Crystal & System & Theory & Remark & Linear strain dependence of the formation energy under in-plane biaxial tension on (001), defect charge +1, Fermi level pinned at the valence band edge [meV/%] & First derivative of the defect formation energy with respect to tensile strain, [100] uniaxial stress, q = +1, Fermi level pinned at the top of the valence band [meV/%] \\
\hline
monoclinic hafnia & Co interstitial (Co_i), in its lowest form at each charge & DD-r2SCAN & the supercell may bias an open shell's anisotropy; not checked against measurements & -79 & -22 \\